DFT results

## titanium tantalum nitride TiTa₂N₃ in I4/mmm
DFT-PBEsol results
lowest optical phonon at the zone centre (negative if imaginary): 90.14 cm⁻¹

## Al2AsSb in P-4m2, on the lattice of Al2PSb
DFT-PBE results
lowest optical phonon at the zone centre (negative if imaginary): 73.16 cm⁻¹

## Sn₂GeSe₆, 2D sheet, +6% biaxial strain in its plane
DFT-PBE results
lowest optical phonon at the zone centre (negative if imaginary): 58.58 cm⁻¹

## W-Nb compound W₅Nb in Cmmm
MACE-MPA-0 (machine-learned potential) results
lowest optical phonon at the zone centre (negative if imaginary): 58.84 cm⁻¹

## Ge3Sn in P-3m1, +1.6% biaxial strain in the (0001) plane
GFN1-xTB (tight binding) results
lowest optical phonon at the zone centre (negative if imaginary): 31.54 cm⁻¹

## In2GaAlSb4 in Cm
DFT-PBE results
lowest optical phonon at the zone centre (negative if imaginary): 34.81 cm⁻¹

## ordered Hg₀.₅Zn₀.₅S in P6₃mc
PET-MAD-S 1.6 (machine-learned potential) results
lowest optical phonon at the zone centre (negative if imaginary): 20.77 cm⁻¹

## ordered CsBr₀.₇₅Cl₀.₂₅ in Im-3m
r2SCAN+D4 results
lowest optical phonon at the zone centre (negative if imaginary): 23.03 cm⁻¹
mean electronic relative permittivity: 2.846
long-wavelength refractive index (mean over directions): 1.687
birefringence (extraordinary less ordinary index): 0.000

## ThCr2Si2-type YIr₂Si₂, at 6 GPa
DFT-r2SCAN results
lowest optical phonon at the zone centre (negative if imaginary): 114.0 cm⁻¹

## stage-1 LiC₆
DFT-PBE results
lowest optical phonon at the zone centre (negative if imaginary): 193.6 cm⁻¹

## titanium cobalt oxide TiCo₃O₆ in R3
MACE-MPA-0 (machine-learned potential) results
lowest optical phonon at the zone centre (negative if imaginary): 93.80 cm⁻¹

## Fe-Pd compound Fe₃Pd₅ in Pm
EAM (force field) results
lowest optical phonon at the zone centre (negative if imaginary): 66.61 cm⁻¹

## MoMnO4 in Cmmm
SevenNet-0 (machine-learned potential) results
remark: doubtful: it relaxed to a cell whose proportions differ from the given one's by over 8%
lowest optical phonon at the zone centre (negative if imaginary): -89.89 cm⁻¹

## ordered PbSe₀.₅Te₀.₅ in P3m1
vdW-DF-C09 results
lowest optical phonon at the zone centre (negative if imaginary): 19.27 cm⁻¹

## GeSi₂O₆ in C2, -2% uniaxial strain along [001]
PET-OMAD-S (machine-learned potential) results
lowest optical phonon at the zone centre (negative if imaginary): 119.6 cm⁻¹

## strontium ruthenium arsenide SrRu₂As₂ in I4/mmm
SevenNet-0 (machine-learned potential) results
lowest optical phonon at the zone centre (negative if imaginary): 50.62 cm⁻¹

## willemite-II Si₃N₄, +1% biaxial strain in the (001) plane
DFT-PBEsol results
lowest optical phonon at the zone centre (negative if imaginary): 269.8 cm⁻¹
mean electronic relative permittivity: 4.754
long-wavelength refractive index (mean over directions): 2.180
birefringence (extraordinary less ordinary index): -0.008
expt.: unstrained Si3N4 (amorphous): electronic permittivity = 4.2, refractive index = 2.05 (298 K)

## Rb₄HCl₃ in P4/mmm
PET-MAD-S 1.6 (machine-learned potential) results
lowest optical phonon at the zone centre (negative if imaginary): 29.97 cm⁻¹

## Cu-Al compound CuAl₅ in P-3m1, -3% uniaxial strain along [0001]
DFT-PBEsol results
lowest optical phonon at the zone centre (negative if imaginary): 30.06 cm⁻¹

## rhombohedral Ni₃Se₂ in R32, -0.5% biaxial strain in the (0001) plane
DFT-PBEsol results
lowest optical phonon at the zone centre (negative if imaginary): 158.6 cm⁻¹

## L10 NiCo
CHGNet 0.3.0 (machine-learned potential) results
lowest optical phonon at the zone centre (negative if imaginary): 156.4 cm⁻¹

## WZ GaAs, on the lattice of AlAs
MACE-MPA-0 (machine-learned potential) results
lowest optical phonon at the zone centre (negative if imaginary): 65.43 cm⁻¹

## Au-Al-Sn compound Au₂AlSn in P-6m2, -1.5% uniaxial strain along [0001]
DFT-PBEsol results
lowest optical phonon at the zone centre (negative if imaginary): 45.53 cm⁻¹

## Ga2AlP3 in I-4m2, at 8 GPa
DFT-PBE results
lowest optical phonon at the zone centre (negative if imaginary): 90.58 cm⁻¹
mean electronic relative permittivity: 9.355
long-wavelength refractive index (mean over directions): 3.058